First-principles data

InAlO$_{3}$ (R3c, No. 161) was studied in GGA-PBEsol, where its minimum optical phonon frequency ω$_{min}$ at the Γ point (imaginary modes negative) equals 145.8 cm⁻¹.

Na$_{2}$LiSbO$_{4}$ (P$\bar{6}$m2, No. 187) was studied in GGA-PBEsol, where its minimum optical phonon frequency ω$_{min}$ at the Γ point (imaginary modes negative) equals 100.1 cm⁻¹.